Calculated properties

Task: estimate the DFT-LDA result for V_Ge⁰ (site 3 of 4) in ordered Si0.375Ge0.625 (Pmm2) (+0.75% equibiaxial strain in (100) ∥ cubic {110}, supercell size: 32 atoms, μ at the Ge-rich limit) (remark: doubtful).
Answer: defect formation enthalpy ΔH_f 3.37 eV

Task: estimate the DFT (PBEsol) result for rocksalt ClCs(110) (14.6 Å thick film).
Answer: ⟨d_NN⟩ 3.358 Å, slab thickness between the outermost nuclei 12.00 Å and minimum nearest-neighbour distance 3.326 Å

Task: estimate the PBE+D3(BJ) result for Bi substituting for S (site 2 of 2) in WSeS (P-6m2) (1 in 12).
Answer: a 3.224 Å, lattice constant c 25.36 Å, mean dopant-site bond length (CN = 3) 2.885 Å and volume change per atom 2.255 %

Q: What does DFT (PBEsol) give for BeCo2Si(110) (Fm-3m) (5.6 Å thick film)?
A: The DOS within ~0.2 eV of E_F is 0.735 states/eV per atom.

Task: estimate the PET-OMat-S (machine-learned potential) result for ordered Ge1.5SnSi0.5N4 (Pm).
Answer: bulk modulus B_0 152 GPa

Task: estimate the HSEsol result for a 2D slab of HgPbSeTe (P6_3mc) (1 ML).
Answer: theoretical E_g 1.03 eV

Task: estimate the PET-OMAD-S (machine-learned potential) result for V_Ti⁰ in Co2NiSi5Ti (Imm2) (36-atom supercell, elemental reference states).
Answer: defect formation enthalpy ΔH_f 2.74 eV

Q: What does MACE-MPA-0 (machine-learned potential) give for SnGeSi4O12 (C2)?
A: The Θ_D (elastic) is 421.2 K.

Q: What does PBE+D3(BJ) give for Sb substituting for P (site 2 of 2) in Al5GaNP2As3 (Cm) (1 in 6)?
A: The theoretical HOMO-LUMO energy gap ΔE_HL is 0.020 eV.

Q: What does PET-OMAD-S (machine-learned potential) give for wurtzite CdSe(10-10) (18.6 Å thick film)?
A: The surface energy γ is 0.30 J/m2.

Q: What does DFT (r2SCAN) give for CSi3 (P3m1)?
A: The DOS within ~0.2 eV of E_F is 0.180 states/eV per atom and the Fermi velocity averaged over the Fermi surface is 4.727 10⁵ m/s.

Task: estimate the DFT (PBEsol) result for the (001) surface of In2Ga (I4/mmm) (12.6 Å film).
Answer: ⟨d_NN⟩ 3.079 Å, slab thickness between the outermost nuclei 10.68 Å and minimum nearest-neighbour distance 3.079 Å